With HISS, we obtain for the point defect $\mathrm{Hf_{Zn}}^{×}$ in tetragonal Hf-Pt-Zn compound HfPt$_9$Zn$_2$ (space group No. 123) (simulation box of 24 atoms) a near-Fermi-level density of states (DOS, window half-width ≈ 0.4 eV) of 0.448 states/eV per atom.
With LDA, we obtain for a (001) film of MgScNi (about 8 Å thick (on the ordered crystal's own axes), with Cd for the outermost Mg) an E$_{vac}$ − E$_F$ of 3.93 eV.
With WC, we obtain for a trigonal Sn$_3$Ge$_4$C(11$\bar{2}$0) slab (space group No. 156) (film 6.1 angstroms in thickness) (remark: doubtful) a near-Fermi-level density of states (DOS, window half-width ≈ 0.2 eV) of 0.247 states/eV per atom.
Calculations on the point defect $\mathrm{Cu_{Ni}}$ (next to 1 Co and 11 Ni) in tetragonal Co-Ni compound CoNi$_8$ (space group No. 139) (site fraction 1/24) with r2SCAN yield an energy of substitution of 0.34 eV.
With HSE06, we obtain for Y8GaP3Se4 (space group R-3m) a near-Fermi-level density of states (DOS, window half-width ≈ 0.4 eV) of 0.234 states/eV per atom.
With WC, we obtain for orthorhombic cobalt chromium phosphide (CoCrP$_2$) (space group No. 26) a near-Fermi-level density of states (DOS, window half-width ≈ 0.2 eV) of 0.526 states/eV per atom, a spin polarization near E$_F$ of -13.11 % and a max. atomic spin moment m$_s$ of 0.878 μB.
Calculations on a tetragonal Ta-Nb-Ru compound Ta$_5$Nb$_4$Ru(101) slab (space group No. 123) (film 9.5 angstroms in thickness) with HSE06 yield a near-Fermi-level density of states (DOS, window half-width ≈ 0.2 eV) of 0.763 states/eV per atom.
Calculations on a hexagonal Ir-Zn compound Ir$_3$Zn(11$\bar{2}$0) slab (space group No. 187) (film 8.2 angstroms in thickness) with LDA yield a calculated electronic band gap of 0.00 eV.
With MS1, we obtain for a cubic Cr(311) slab (space group No. 229) (film 4.7 angstroms in thickness) (remark: doubtful) an E$_{vac}$ − E$_F$ of 3.90 eV. As measured, Cr (bcc, Im-3m) has a work function of 4.6 eV.
With r2SCAN, we obtain for orthorhombic ordered Mo$_{0.5}$W$_{0.5}$Ru$_2$Ni$_2$ (space group No. 38) an average distance between W and its 12 nearest neighbours of 2.670 angstrom.
Calculations on D022 NbAl$_3$ with rMS-RPBEl yield a near-Fermi-level density of states (DOS, window half-width ≈ 0.4 eV) of 0.164 states/eV per atom.
Calculations on the (001) surface of IrSbTe (space group P213) (6.4 Å film) with HSE06 yield a mean nearest-neighbour distance of 2.572 angstrom, a geometric slab thickness excluding atomic radii of 4.716 angstrom and a shortest nearest-neighbor distance of 2.556 angstrom.